SevenNet-l3i5 (machine-learned potential) run on GaGeNa (space group P6_3/mmc) finished: compression modulus = 31 GPa
GGA-PBEsol run on Au3CdRh2Zn6 (space group I4mm) finished: compression modulus = 138 GPa